DFT results

Compound & Space group & System & Functional & Remark & Result & observed \\
\hline
CrAsS$_{2}$ & C2/m, #12 & - & SevenNet-l3i5 (machine-learned potential) & doubtful: it relaxed to a cell whose proportions differ from the given one's by over 8% & shear modulus (Hill average) 30.80 GPa; Young's modulus (Hill average) 85.00 GPa; highest zone-centre vibration of the computed cell 468.8 cm⁻¹; Poisson's ratio (Hill average) 0.380; longitudinal speed of sound in a polycrystal 5.827 km/s; transverse speed of sound in a polycrystal 2.566 km/s & - \\
Ru$_{2}$Pt$_{2}$PdMn$_{2}$Ni & C2/m, #12 & fixed Fe$_{2}$Pt$_{2}$PdMn$_{2}$Ni cell & DFT-PBEsol & - & bulk modulus 262 GPa & - \\
anti-K2NiF4-type Ca$_{4}$As$_{2}$O & - & biaxially strained by -0.75% in the (100) plane & hybrid DFT (HSE06) & - & computed smallest direct gap 2.204 eV; energy relative to the unstrained cell 1.289 meV/atom; mean in-plane stress, positive in tension -1.127 GPa & - \\
C$_{6}$Cl$_{4}$O$_{2}$ & P2$_{1}$/c, #14 & at 4.5 gigapascals & r2SCAN+D3(BJ) & - & longest distance from C to its first shell of neighbours 1.475 Å; change in volume -16.71 % & - \\
ordered PtZrMo$_{0.5}$W$_{0.5}$S$_{6}$ & C2, #5 & - & rev-vdW-DF2 & - & density 5.654 g/cm³; mean distance to the nearest neighbour 2.413 Å; lattice constant a 12.99 Å; lattice constant b 10.32 Å; lattice constant c 6.088 Å; β of the conventional cell 117.1 ° & - \\
Ti2Fe7 & Fmmm & - & PET-OMat-S (machine-learned potential) & - & energy of formation -0.16 eV/atom & - \\
zinc silicon phosphide & Pna2$_{1}$, #33 & - & PET-OMAD-S (machine-learned potential) & - & energy of formation -0.31 eV/atom & ZnSiP2 (I-42d): formation enthalpy -123.9 kJ/mol \\
Au2MgSiSeTe3 & P1 & - & PET-MAD-S 1.6 (machine-learned potential) & - & bulk modulus 15 GPa & - \\